Simulation summary

- CdIrLiH6 in F-43m, No. 216: HSE06 theoretical Eg^dir 5.21 eV, bandgap calculated with spin–orbit coupling (SOC) 4.42 eV, theoretical smallest direct gap including spin–orbit coupling (SOC) 4.95 eV
- VFeZnO4 in C2/m, No. 12: HSE06 theoretical Eg^dir 1.83 eV
- Nb2SnMg2O8 in C2/c, No. 15: HSE06 theoretical Eg^dir 3.44 eV, bandgap calculated with spin–orbit coupling (SOC) 3.39 eV, theoretical smallest direct gap including spin–orbit coupling (SOC) 3.43 eV
- InMnO3 in P6_3/mmc, No. 194: HSE06 theoretical Eg^dir 2.25 eV
- Zr2ON2 in P1, No. 1: HSE06 theoretical Eg^dir 2.87 eV, bandgap calculated with spin–orbit coupling (SOC) 2.76 eV
- C21H25NO6 in P1: HSE06 theoretical Eg^dir 4.35 eV, bandgap calculated with spin–orbit coupling (SOC) 4.35 eV
- Cu2MnPaO6 in P1: r2SCAN+U theoretical Eg^dir 1.47 eV, bandgap calculated with spin–orbit coupling (SOC) 1.38 eV
- CuLaSrTe3 in Pnma, No. 62: HSE06 theoretical Eg^dir 1.38 eV, bandgap calculated with spin–orbit coupling (SOC) 1.15 eV, theoretical smallest direct gap including spin–orbit coupling (SOC) 1.15 eV